First-principles data

crystal, space group, theory, result
CoTi2, "Fd-3m, #227", DFT-r2SCAN, "normalized volume derivative of the magnetic moment, (V/M)(dM/dV) 6.58; inverse volume compressibility 146 GPa"
Ga12CuY2, "P4/nbm, #125", DFT-r2SCAN, EFG tensor eigenvalue Vzz for Y 1.40 ×10²¹ V/m²; yttrium electric field gradient (EFG) asymmetry parameter 0.80; EFG tensor eigenvalue Vzz for Cu 1.61 ×10²¹ V/m²; copper electric field gradient (EFG) asymmetry parameter 0.00; Cu NQCC (absolute value) 8.59 MHz; highest NQR transition frequency for Cu 4.29 MHz